Computed values

When a V_Ti^{0} center (site 1 of 6) in Cr2Ti6C3N5 (space group P1) (32-atom cell, from the pure elements) is calculated with r2SCAN+rVV10 (remark: doubtful: it includes the strain energy of another functional's geometry), the E_f is 5.82 eV.

We ran r2SCAN+SOC on the (11-20) facet of In2AuNi (space group P-3m1) (4.2 Å film) and found that its electronic DOS in a window of about ±0.2 eV centered on the Fermi energy is 0.606 states/eV per atom.

We ran r2SCAN+D3(BJ)-ATM+SOC on InPt2Ce2 (space group P4/mbm) (remark: doubtful: the average over energy may be far from the value at the Fermi level itself, and can even change the other way) and found that its electronic DOS in a window of about ±0.4 eV centered on the Fermi energy is 2.546 states/eV per atom.

When NbZrSi4 (space group F222) is calculated with r²SCAN, the electronic DOS in a window of about ±0.4 eV centered on the Fermi energy is 0.239 states/eV per atom.

We ran GGA-PBEsol on Cu2TlKCl4 (space group I222) and found that its average volume per atom is 25.7 Å3/atom.

When a Ga_Sn center in SnH2F2 (space group P21) (1 in 6) is calculated with GGA-PBEsol (remark: doubtful: it includes the strain energy of another functional's geometry), the ΔE_sub is 1.20 eV.

When the (010) facet of Fe2LaC2 (space group Fddd) (4.3 Å film) is calculated with r²SCAN, the surface energy σ is 1.27 J m-2.

When a Bi_Sb center in Ni6SiSb (space group P4/mmm) (1 in 4) is calculated with r2SCAN+SOC, the electronic DOS in a window of about ±0.4 eV centered on the Fermi energy is 0.644 states/eV per atom.

We ran r²SCAN on Bi substituting for Sb in Ca6PdSb2 (space group P-62m) (1 in 6) and found that its cell length a is 8.345 Å, its cell length c is 4.537 Å, its average distance from the dopant site to its 9 nearest neighbors is 3.357 Å and its relative change in mean atomic volume is 0.576 %.

We ran HSE06 on a slab cut parallel to the (101) plane of SnGaMg4 (about 11 Å thick ({111} on the underlying cubic axes), with Li for the outermost Mg) and found that its work function is 3.64 eV.

When a Ga_Te^{0} center in GaY4TeSe2 (space group P2/m) (32-atom cell) is calculated with r²SCAN, the average displacement of first-nearest-neighbor atoms away from the defect site is -0.162 Å and the maximum host-atom displacement is 0.191 Å.

When an Al_Mg center (site 3 of 3) in InMg5 (space group C2/m) (1 in 45) is calculated with GGA-PBEsol, the ΔE_sub is 0.17 eV.